Calculated properties

Compound, Symmetry, System, Functional, Remark, Result
amorphous-phase InGaZnO₄, -, "Ga atom (bonded to 4 O; 2.42 Å from the defect) at interstitial H (charge -1; as a hydroxyl; nearest metals Zn at 2.1 Å, Ga at 2.4 Å, In at 2.5 Å, Zn at 2.6 Å and Zn at 2.7 Å)", HSE06 on r²SCAN geometries, "such values missed their lab check; a learned potential made the glass; metals trap two of the electrons, and in HSE06 such forms are almost never as stable as charge +1; includes a lasting rearrangement of the glass", quadrupole coupling C_Q of ⁷¹Ga 12.4 MHz
monoclinic HfO2, P21/c, "Sr on Hf's site, net spin 1 μB at charge -1 and 0 μB at charge -2", r²SCAN, one charge is never the lowest (negative U); from an extrapolated curve; such values missed their lab check, "relaxation energy (charge -1, from the geometry of charge -2) 0.92 eV; Huang Rhys factor (charge -1, from the geometry of charge -2) 30"
"methylated amorphous SiO₂ as a model for SiOCH, with 2.8 Si–CH₃ nm⁻² and 1.4 OH nm⁻²", -, "reaction [C4H9O3P]H* + Ru(EtCp)(dmpd) → [C4H9O3P]Ru(EtCp)* + Hdmpd (Ru(EtCp)(dmpd) = (2,4-dimethylpentadienyl)(ethylcyclopentadienyl)ruthenium) at a full inhibitor layer of butylphosphonic acid (bound by BuPO3H2 + OH* → PC4H10O3* + H2O; 0.7 per nm²), 10 Pa gas pressure, 1.45 nm² cell", transition-state theory on r²SCAN+rVV10, "not checked against measurements; from a constrained structure, not a true saddle; one patch of a glass that a learned potential made; the slab may have a lower form; the top may be a constrained point on the way into the layer; with estimated vibrations", Arrhenius activation energy of the reaction from the adsorbed state (250 °C) 1.65 eV; log10 of the prefactor of the reaction from the adsorbed state in s⁻¹ (250 °C) 13.7; log10 of the rate constant of the reaction from the adsorbed state in s⁻¹ (250 °C) -2.1; log10 of the reverse rate constant in s⁻¹ (250 °C) 3.6; log10 of the reaction probability per collision (250 °C) -13.9
inverse spinel Zn₂SnO₄, P4₁22, "Zn-site Pb, at the 4c position, 4 × O at ⟨d⟩ = 1.99 Å", HSE, "spin-orbit coupling matters here, and is left out; the host's gap may be too narrow", transition level above valence band (+2/+1) 1.59 eV; transition level below conduction band (+2/+1) 1.74 eV; transition level above valence band (+1/0) 1.91 eV; transition level below conduction band (+1/0) 1.42 eV
bare molybdenum(110), -, "reaction Mo(cht)(CO)3 → Mo(cht)(CO)3* (between the inhibitors; Mo(cht)(CO)3 = tricarbonyl(cycloheptatriene)molybdenum) at a full inhibitor layer of bis(dimethylamino)dimethylsilane (bound by SiMe2(NMe2)2 → SiC6H17N2* + ½ H2; 2.0 per nm²), 10 Pa gas pressure, 1.54 nm² cell", transition-state theory on r²SCAN+rVV10, "not checked against measurements; from a constrained structure, not a true saddle; the inhibitors move aside, over an unknown barrier; the top may be a constrained point on the way into the layer; with estimated vibrations", log10 of the prefactor of the reaction from the adsorbed state in s⁻¹ (250 °C) 10.7; log10 of the rate constant of the reaction from the adsorbed state in s⁻¹ (250 °C) 1.7
adsorbed tungsten cluster of 3 atoms on clean InP(110), -, "lowest-energy configuration found, surface reaction allowed", r²SCAN+rVV10, "this method missed its lab check; may include a change of the surface itself; an atom lies within the surface; it reacts with the surface, and a lower structure may well be missing", binding energy per atom against isolated adatoms (positive if bound) 0.81 eV; energy per atom relative to the bulk metal 2.26 eV; binding energy per atom against free atoms (positive if bound) 6.09 eV
zinc-blende Ge₀.₅Si₀.₅, F4̄3m, "Ge-site Zn, ordered model, q = -2, n_def = 1×10²⁰ cm⁻³, without phonon-carrier scattering", PBEsol (partly with r²SCAN force constants) + T-matrix and Boltzmann transport, "the same calculation in r2SCAN missed its lab check on dopants that give free carriers; the real, disordered material conducts heat much less well", mean phonon-defect scattering rate from the mass change alone (0.5 THz) 0.00012 ns⁻¹; mean phonon-defect scattering rate from the mass change alone (1 THz) 0.0021 ns⁻¹; mean phonon-defect scattering rate from the mass change alone (1.5 THz) 0.013 ns⁻¹; mean phonon-defect scattering rate from the mass change alone (2 THz) 0.071 ns⁻¹; mean phonon-defect scattering rate from the mass change alone (3 THz) 1.0 ns⁻¹; mean phonon-defect scattering rate from the mass change alone (4 THz) 1.2 ns⁻¹
rhodium interstitial in amorphous W₃₉Si₂₃N₃₈, -, "inserted into the largest voids, then relaxed, average over sites", r²SCAN, a learned potential made the glass, Bader charge of Rh (at rest) -0.28 e; Bader volume of Rh (at rest) 17.9 Å³; magnetic moment of Rh (at rest) 0.1 μB; distance from Rh to its nearest atom (at rest) 2.11 Å
the aqueous cleavage of the Ga-P bond of Ga(OH)2(H2O)-PH2 (a cluster model of GaP) by acid hydrolysis with H3O⁺, -, "3 further explicit waters, etchant at 1 mol/L, hydrolysis", ωB97M-V/SMD//B3LYP-D4, "this method missed its lab check; the change with temperature is unreliable; the metal has fewer neighbors than in many solids, so may react far more easily than its film; the metal may hold too few waters; ωB97M-V's barriers on metals are below measured ones", "Gibbs energy barrier at 80 °C (largest rise from the reactants or any minimum reached first) 67.6 kJ/mol; log10 of the Eyring rate per bond in s⁻¹ (80 °C, 1 mol/L of etchant) 2.9; Gibbs energy barrier at 160 °C (largest rise from the reactants or any minimum reached first) 82.8 kJ/mol; log10 of the Eyring rate per bond in s⁻¹ (160 °C, 1 mol/L of etchant) 3.0"
atomic Si adsorbed on Al/Ni-terminated NiAl(110), -, -, rev-vdW-DF2, -, shortest bond from adsorbate Si to surface Ni 2.27 Å; shortest bond from adsorbate Si to surface Al 2.59 Å
gaseous AsMe2Ph⁺, -, "doublet, cation of: dimethyl(phenyl)arsine", ωB97X-D3(BJ), -, shortest As-C distance (center to ligand) 1.871 Å; longest As-C distance (center to ligand) 1.916 Å; smallest C-As-C angle 110 degrees; largest C-As-C angle 112 degrees
an adatom of Ti on the S face on free-standing monolayer WSSe (Janus 2H), -, -, r²SCAN+rVV10, -, most stable charge with Fermi level in mid gap 0.00 e
gaseous Fe(C2H4)(CO)4, -, name: tetracarbonyl(ethylene)iron, ωB97M-V//ωB97X-D3(BJ), -, change in the cation's energy on relaxing from the neutral's geometry -0.90 eV
Cu, Fm3̄m, "Ta_Cu-O_i pair, supercell with 108 lattice sites", RPBE on rescaled r²SCAN geometries, "not checked against measurements; only an order of magnitude, with no vibrational entropy", "log10 of the equilibrium pairing constant (the pairs' concentration over the product of the lone atoms', all per host atom, in dilute solution at 100 °C) 14.9; log10 of the equilibrium pairing constant (the pairs' concentration over the product of the lone atoms', all per host atom, in dilute solution at 400 °C) 8.6"
the gas-phase dissociative ionization e⁻ + SH(OEt) → S(OEt) + H⁺ + 2 e⁻, -, -, ωB97M-V//ωB97X-D3(BJ), not checked against measurements, thermochemical threshold energy at 0 K 16.70 eV
adsorbate-free anatase TiO₂(101), -, "ligand transfer O* + SO2Cl2 → O-SO2Cl* + Cl*, which hands Cl to a top Ti atom (originally bonded to 5 O), A = 1.55 nm² per surface cell", ωB97M-V//r²SCAN+rVV10, not checked against measurements, "adsorption energy before reaction (negative if bound) -0.74 eV; reaction energy (from the separated reactants to the product) -1.75 eV; reaction energy (from the separated reactants to the product, at the best site found) -2.18 eV"
gaseous FeCp(NH2), -, name: amido(cyclopentadienyl)iron, ωB97M-V without VV10//ωB97X-D3(BJ), not checked against measurements, mean static electronic polarizability 13.4 Å³
gaseous RhF4, -, name: rhodium tetrafluoride, ωB97M-V//ωB97X-D3(BJ), not checked against measurements, vertical ionization energy 13.14 eV; vertical electron affinity 4.75 eV; adiabatic electron affinity 5.12 eV; anion vertical detachment energy 5.44 eV
gaseous InMe(NH2)⁺, -, "singlet, cation of: amido(methyl)indium", ωB97X-D3(BJ), -, In-C distance 2.071 Å; In-N distance 1.932 Å; C-In-N angle 176 degrees
Cl-terminated Si(110), -, "reaction GeH2(g) + Cl* → GeH2Cl* (insertion in a surface bond) at a surface Si atom, lateral cell area of 1.25 nm²", transition-state theory on ωB97M-V//r²SCAN+rVV10, not checked against measurements; includes the strain of a crowded layer, "log10 of the rate of crossing the barrier in s⁻¹ (from the gas at 1 Torr, per free site, 400 °C) -2.1; log10 of the rate of crossing the barrier in s⁻¹ (from the gas at 1 Torr, per free site, 600 °C) -1.3; log10 of the rate of crossing the barrier in s⁻¹ (from the gas at 1 Torr, per free site, 800 °C) -0.8; log10 of the rate of crossing the barrier in s⁻¹ (from the gas at 1 Torr, per free site, 1000 °C) -0.4; log10 of the rate constant of crossing the barrier in s⁻¹ (from the adsorbed state, 400 °C) 5.2; log10 of the rate constant of crossing the barrier in s⁻¹ (from the adsorbed state, 600 °C) 6.5"
gas-phase DEA reaction MnF₂ + e⁻ → MnF + F⁻, -, -, PBE0-D3(BJ)//ωB97X-D3(BJ), not checked against measurements, thermochemical threshold energy at 0 K 2.20 eV
"indium gallium oxide (amorphous, 1 In per 1 Ga)", -, "36 Ga atoms, defect-free, melt-quenched sample 3", LAK on r²SCAN geometries, such values missed their lab check; a learned potential made the glass, mean size of the quadrupole coupling C_Q of ⁷¹Ga (over all) 15.7 MHz; mean size of the quadrupole coupling C_Q of ⁷¹Ga (over the 23 bonded to 4 O) 14.9 MHz; mean size of the quadrupole coupling C_Q of ⁷¹Ga (over the 11 bonded to 5 O) 16.0 MHz
bare TiN(100) surface, -, "reaction MoOF4 → MoOF3* + F*, slab cell with a surface area of 1.16 nm²", optB88-vdW//r²SCAN+rVV10, not checked against measurements, reaction energy (from the separated reactants to the adsorbed products) -4.87 eV
CH₃CHOH on F-precovered Ir(111) (11.6 F/nm²), -, lateral cell area: 1.03 nm², rev-vdW-DF2, this method missed its lab check on clean surfaces, "formation energy (against CH4(g), H2O(g) and H2(g)) -0.10 eV; change in adsorption energy from the clean surface (positive if weaker) -1.24 eV"